Q: What does HSE06+SOC give for electrons in Cs2TlBiF6 (Fm-3m)?
A: The maximum power factor per unit relaxation time (PF/τ) at 300 K is 2.7 ×10¹⁰ W/(m K² s), the maximum power factor per unit relaxation time (PF/τ) at 600 K is 7.3 ×10¹⁰ W/(m K² s) and the maximum power factor per unit relaxation time (PF/τ) at 900 K is 13 ×10¹⁰ W/(m K² s).